Calculated properties

crystal & symmetry & system & functional & IP_HSE06 [eV] & HSE06 electron affinity [eV] \\
\hline
CsLiS & P4/nmm & (001) surface & HSE06, with the vacuum from r2SCAN+rVV10 & 2.52 & -0.93 \\